Compound & Space group & Case & observed & Method & Remark & E$_f$ [eV/atom] \\
\hline
ZrLaP$_2$ & R$\bar{3}$m, #166 & - & - & HSE & doubtful: it includes the strain energy of another functional's geometry & -1.64 \\
Ni$_2$ZrSi$_2$ & I4/mmm, #139 & - & - & revTPSS & doubtful: it includes the strain energy of another functional's geometry & -0.91 \\
TiNbMoRu4Ag & P4/mmm & 1 + 1 superlattice & - & BLYP & doubtful: it includes the strain energy of another functional's geometry & -0.08 \\
AuAg2S2 & I4/mmm & - & - & AM05 & doubtful: it includes the strain energy of another functional's geometry & 0.03 \\
AlPd$_2$Nb & P6$_3$/mmc, #194 & - & - & r²SCAN & - & -0.50 \\
SnCu$_3$ & I4/mmm, #139 & - & SnCu3 (orthorhombic Cu3Ti type, Pmmn): formation enthalpy -32.8 kJ/mol & r²SCAN+D3(BJ) & doubtful: it includes the strain energy of another functional's geometry & 0.05 \\
hexagonal dichromium nitride & - & - & formation enthalpy -114 kJ/mol, or -0.394 eV/atom (298 K) & RPA@r²SCAN & - & -0.39 \\
ordered In$_2$Te$_{0.5}$S$_{0.5}$ & Amm2, #38 & - & - & r²SCAN & - & -0.31 \\